Q: What does r2SCAN+rVV10 give for Rb4Ce3USe8 (R-3m)?
A: The number of 4p electrons per rubidium atom in filled states is 6.0, the centre of gravity of the occupied Rb 4p states with respect to the top of the valence band is -12.14 eV, the number of 5d electrons per cerium atom in filled states is 1.7, the number of 4f electrons per cerium atom in filled states is 1.2, the centre of gravity of the occupied Ce 4f states with respect to the top of the valence band is -0.68 eV and the number of 6d electrons per uranium atom in filled states is 1.9.

Task: estimate the r2SCAN meta-GGA result for LaFe9Al2 (P4/mbm).
Answer: number of 5d electrons per lanthanum atom in filled states 2.6, normalized first moment of the occupied La 5d projected density of states about E_F -2.38 eV, number of 4f electrons per lanthanum atom in filled states 0.2, normalized first moment of the occupied La 4f projected density of states about E_F -1.64 eV, number of 3d electrons per iron atom in filled states 6.7 and normalized first moment of the occupied Fe 3d projected density of states about E_F -2.63 eV

Q: What does r2SCAN meta-GGA give for Rb2ZnPt2O6 (C2/m)?
A: The number of 4p electrons per rubidium atom in filled states is 5.9, the centre of gravity of the occupied Rb 4p states with respect to the top of the valence band is -10.46 eV, the number of 3d electrons per zinc atom in filled states is 9.9, the centre of gravity of the occupied Zn 3d states with respect to the top of the valence band is -4.38 eV, the number of 5d electrons per platinum atom in filled states is 7.7 and the centre of gravity of the occupied Pt 5d states with respect to the top of the valence band is -3.26 eV.

Q: What does r2SCAN meta-GGA give for Zr2TiNi2Pd2As4 (Pm)?
A: The number of 4d electrons per zirconium atom in filled states is 3.1, the normalized first moment of the occupied Zr 4d projected density of states about E_F is -3.04 eV, the number of 3d electrons per titanium atom in filled states is 2.9, the normalized first moment of the occupied Ti 3d projected density of states about E_F is -2.31 eV, the number of 3d electrons per nickel atom in filled states is 8.9 and the normalized first moment of the occupied Ni 3d projected density of states about E_F is -2.13 eV.

Task: estimate the r2SCAN+rVV10 result for C20H16CoN6O10 (P-1).
Answer: number of 3d electrons per cobalt atom in filled states 7.2, centre of gravity of the occupied Co 3d states with respect to the top of the valence band -1.75 eV, number of 2p electrons per carbon atom in filled states 2.4, centre of gravity of the occupied C 2p states with respect to the top of the valence band -6.15 eV, number of 2p electrons per oxygen atom in filled states 4.7 and centre of gravity of the occupied O 2p states with respect to the top of the valence band -4.78 eV

Q: What does r2SCAN meta-GGA give for CaAg3Zn8 (P3m1)?
A: The number of 4d electrons per silver atom in filled states is 9.9, the normalized first moment of the occupied Ag 4d projected density of states about E_F is -5.08 eV, the number of 3d electrons per zinc atom in filled states is 10 and the normalized first moment of the occupied Zn 3d projected density of states about E_F is -7.93 eV.

Task: estimate the r2SCAN meta-GGA result for Pd7SbAs2 (I4/mmm).
Answer: number of 4s electrons per arsenic atom in filled states 1.6, normalized first moment of the occupied As 4s projected density of states about E_F -12.41 eV, number of 4p electrons per arsenic atom in filled states 3.5 and normalized first moment of the occupied As 4p projected density of states about E_F -5.00 eV

Task: estimate the r2SCAN meta-GGA result for Ba3Pd3Zn (Cmcm).
Answer: number of 5p electrons per barium atom in filled states 6.0, normalized first moment of the occupied Ba 5p projected density of states about E_F -14.03 eV, number of 4d electrons per palladium atom in filled states 9.6, normalized first moment of the occupied Pd 4d projected density of states about E_F -2.77 eV, number of 3d electrons per zinc atom in filled states 10 and normalized first moment of the occupied Zn 3d projected density of states about E_F -7.36 eV

Q: What does r2SCAN meta-GGA give for Ru5AlSi4 (P4/mmm)?
A: The number of 4d electrons per ruthenium atom in filled states is 7.6, the normalized first moment of the occupied Ru 4d projected density of states about E_F is -3.13 eV, the number of 3p electrons per aluminum atom in filled states is 2.0, the normalized first moment of the occupied Al 3p projected density of states about E_F is -4.42 eV, the number of 3p electrons per silicon atom in filled states is 2.5 and the normalized first moment of the occupied Si 3p projected density of states about E_F is -5.22 eV.

Task: estimate the r2SCAN+rVV10 result for NaTlBr3 (C2/c).
Answer: number of 6s electrons per thallium atom in filled states 1.5, centre of gravity of the occupied Tl 6s states with respect to the top of the valence band -4.35 eV, number of 6p electrons per thallium atom in filled states 1.1, number of 4p electrons per bromine atom in filled states 5.4 and centre of gravity of the occupied Br 4p states with respect to the top of the valence band -1.60 eV

Task: estimate the r2SCAN+rVV10 result for Rb2LiYCl6 (P21/c).
Answer: number of 4p electrons per rubidium atom in filled states 6.0, centre of gravity of the occupied Rb 4p states with respect to the top of the valence band -8.40 eV, number of 4d electrons per yttrium atom in filled states 1.7, number of 3p electrons per chlorine atom in filled states 5.6 and centre of gravity of the occupied Cl 3p states with respect to the top of the valence band -1.11 eV

Task: estimate the r2SCAN meta-GGA result for Sr2MnPt3Sn4 (P-4m2).
Answer: number of 3d electrons per manganese atom in filled states 5.5, normalized first moment of the occupied Mn 3d projected density of states about E_F -3.32 eV, number of 5d electrons per platinum atom in filled states 9.2, normalized first moment of the occupied Pt 5d projected density of states about E_F -3.41 eV, number of 5s electrons per tin atom in filled states 1.5 and normalized first moment of the occupied Sn 5s projected density of states about E_F -7.67 eV